Q: What does DFT-PBE give for sodium niobium sulfide (NaNbS2) (space group P63/mmc) (-3% biaxial strain parallel to (10-10))?
A: The wavenumber of the lowest-lying optical phonon at the Brillouin zone centre (negative if imaginary) is 59.43 1/cm.

Task: estimate the optB88-vdW result for Pt3Se2Te4 (space group C2/m) (C2/m configuration, 44% heteroatomic pairs) (remark: doubtful: it includes the strain energy of another functional's geometry).
Answer: formation enthalpy -0.3 eV per atom

Task: estimate the rSCAN result for BAlAsSb (space group R3m).
Answer: electronic DOS in a window of about ±0.2 eV centered on the Fermi energy 0.140 states/eV per atom

Task: estimate the MACE-MPA-0 (machine-learned potential) result for Li16Ta2P8O (space group R-3).
Answer: G_Hill 30.55 GPa, Young's modulus E in the Hill approximation 75.55 GPa, c11 87.65 GPa, c12 24.93 GPa, c13 29.17 GPa and c33 88.52 GPa